Computed values

- the transition state for diffusion of S into the N-terminated ε-TaN(10-11) surface, 1.2 S atoms/nm², between its most stable site on the surface and that 2.15 to 4.3 Å deep: rev-vdW-DF2 (remark: rough, as the saddle is mainly a motion of other atoms; the saddle leads to a state with a displaced host atom) vibrational frequency of S in the fixed host (lower of two modes across the path) 437 cm⁻¹, vibrational frequency of S in the fixed host (higher of two modes across the path) 527 cm⁻¹
- S/NiSi(010) (Ni–Si-terminated surface), axes b < a < c, 1.7 S atoms/nm², most stable site: rev-vdW-DF2 vibrational frequency of S in the fixed host (lowest of three modes) 165 cm⁻¹, vibrational frequency of S in the fixed host (middle of three modes) 246 cm⁻¹, vibrational frequency of S in the fixed host (highest of three modes) 291 cm⁻¹